crystal & symmetry & case & theory & remark & q_Bader(Fe) [e] & nearest Fe–Mo separation [angstrom] & Fe height above the topmost host atom [angstrom] & μ(Fe) [μ_B] \\
\hline
Mo & Im-3m, cubic & cleavage fracture on a (100) plane decorated with Fe_Mo substitutional defects, iron sheet concentration 2.52/nm², equivalent to 1 in every 4 primitive planar cells, neutral supercell, split at an interlayer distance of 1.58 Å and then relaxed, Fe on the exposed face & DFT (r2SCAN) & r2SCAN probably overstates the clean faces' magnetism & -0.09 & 2.48 & -0.03 & 2.88 \\